Computed values

gas-phase ion-pair formation e⁻ + W(CO)5(NMe3) → W(CO)4(NMe3)⁻ + CO⁺ + e⁻ by PBE0-D3(BJ)//ωB97X-D3(BJ) (remark: not checked against measurements) → 0 K thermochemical threshold energy 14.51 eV